* Ge4 Si1 (space group C2/m, No. 12), neutral V(Ge) (site 4 of 4), 30-atom supercell, Si-rich conditions: DFT (r2SCAN) defect formation energy 3.07 eV
* B1 Ca1 Ru1 (space group P4/nmm, No. 129), neutral V(Ru), 24-site supercell, all Δμ = 0 relative to the elemental phases: DFT-PBEsol defect formation energy 2.85 eV
* Ag1 Au1 S2 (space group C2/m, No. 12), neutral Agᵢ, 36-site supercell, all Δμ = 0 relative to the elemental phases: DFT (r2SCAN) defect formation energy 0.41 eV
* Cd5ZnSe5Te (space group Pmm2), neutral Se vacancy (site 4 of 5), 24-atom cell, from the pure elements: DFT-PBEsol defect formation energy 2.59 eV
* Cu4GaTe5 (space group Cm), neutral Ga-on-Cu antisite (site 1 of 4), 30-atom cell, from the pure elements: SevenNet-0 (machine-learned potential) defect formation energy -0.85 eV
* Cd2 Hg3 S3 Se2 (space group Imm2, No. 44), neutral V(Se) (site 1 of 2), 30-site supercell, all Δμ = 0 relative to the elemental phases: DFT-PBEsol defect formation energy 1.89 eV
* Bi1 Sb5 Se3 Te6 (space group P3m1, No. 156), neutral Se(Te) (site 5 of 6), 45-site supercell, all Δμ = 0 relative to the elemental phases: r²SCAN+D3(BJ) defect formation energy -0.13 eV
* Mg3ScNi4 (space group P4/mmm), neutral Sc vacancy, 32-atom cell, from the pure elements: DFT-PBEsol defect formation energy 3.40 eV
* As2 Ba1 Ir1 Ni1 (space group I-4m2, No. 119), neutral Niᵢ, 25-site supercell, all Δμ = 0 relative to the elemental phases: vdW-DF-C09 (remark: doubtful: it includes the strain energy of another functional's geometry) defect formation energy 1.03 eV
* Ti10PdSb5 (space group C2), neutral Ti-on-Sb antisite (next to 2 Pd and 8 Ti), 32-atom cell, from the pure elements: DFT (r2SCAN) defect formation energy 1.58 eV
* Ca1 Na2 O4 Zn2 (space group C2/m, No. 12), neutral Liᵢ, 27-site supercell, all Δμ = 0 relative to the elemental phases: MACE-MPA-0 (machine-learned potential) defect formation energy -0.47 eV
* Ag3 Mg3 Pd2 (space group P-62m, No. 189), neutral V(Ag), 24-site supercell, all Δμ = 0 relative to the elemental phases: DFT (LDA) (remark: doubtful: it includes the strain energy of another functional's geometry) defect formation energy 1.13 eV
* Ni2 Rh1 Sc4 (space group R-3m, No. 166), neutral Niᵢ, 28-site supercell, all Δμ = 0 relative to the elemental phases: WC (remark: doubtful: it includes the strain energy of another functional's geometry) defect formation energy -1.28 eV
* Cs2RuCl2Br4 (space group I4/mmm), neutral Ru vacancy, 36-atom cell, from the pure elements: DFT (r2SCAN) (remark: doubtful: it includes the strain energy of another functional's geometry) defect formation energy 4.90 eV
* Sr2Au4Zn3Ga (space group P-4m2), neutral Ga-on-Au antisite (site 2 of 3), 30-atom cell, from the pure elements: PET-OMAD-S (machine-learned potential) defect formation energy 0.36 eV
* In7 N8 Sc1 (space group C2/m, No. 12), neutral Liᵢ, 32-site supercell, all Δμ = 0 relative to the elemental phases: PET-OMat-S (machine-learned potential) defect formation energy 1.57 eV
* Nb1 Te4 Zr1 (space group C2/m, No. 12), neutral V(Zr), 36-site supercell, all Δμ = 0 relative to the elemental phases: r²SCAN+D3(BJ) defect formation energy 4.01 eV
* In5 Sc3 (space group Cmmm, No. 65), neutral V(In) (site 3 of 3), 32-atom supercell, In-rich conditions: vdW-DF3-opt2 (remark: doubtful: it includes the strain energy of another functional's geometry) defect formation energy 1.59 eV
* Sr3RhN3 (space group P63/m), neutral Sr interstitial, 28-atom cell, from the pure elements: DFT (r2SCAN) defect formation energy 1.65 eV
* B2 Ca1 Co3 (space group P6/mmm, No. 191), neutral V(B), 36-site supercell, all Δμ = 0 relative to the elemental phases: DFT (r2SCAN) defect formation energy 2.23 eV
* Au1 Ga2 Rh1 Sr1 (space group P4/nmm, No. 129), neutral Rh(Au), 30-site supercell, all Δμ = 0 relative to the elemental phases: hybrid DFT (HSE06) (remark: doubtful: it includes the strain energy of another functional's geometry) defect formation energy -0.39 eV
* Hf6 Mn1 Sn2 (space group P-62m, No. 189), neutral V(Sn), 27-site supercell, all Δμ = 0 relative to the elemental phases: r²SCAN+rVV10+SOC (remark: doubtful: it includes the strain energy of another functional's geometry) defect formation energy 3.86 eV
* As1 Sc2 Se1 (space group P4/mmm, No. 123), neutral Se(Sc) (next to 4 As and 2 Se), 32-site supercell, all Δμ = 0 relative to the elemental phases: SevenNet-l3i5 (machine-learned potential) defect formation energy 4.11 eV
* N4 Ti3 V1 (space group Cmmm, No. 65), neutral v(V), 32-site supercell, all Δμ = 0 relative to the elemental phases: DFT (LDA) (remark: doubtful: it includes the strain energy of another functional's geometry) defect formation energy 2.59 eV